Task: estimate the DD-r2SCANH with spin-orbit coupling result for tetragonal GaInMgO$_{4}$ in P4$_{1}$22.
Answer: bandgap difference (lowest direct − fundamental, DD-r2SCANH) 0.00 eV

Q: What does DD-r2SCANH give for alpha-Si3N4 in P31c?
A: The bandgap difference (lowest direct − fundamental, DD-r2SCANH) is 0.07 eV.

Q: What does DD-r2SCANH with spin-orbit coupling give for LiScSeS in P3m1?
A: The bandgap difference (lowest direct − fundamental, DD-r2SCANH) is 0.62 eV.

Task: estimate the DD-r2SCANH with spin-orbit coupling result for rhombohedral AlSbTeZn in R3m.
Answer: bandgap difference (lowest direct − fundamental, DD-r2SCANH) 0.00 eV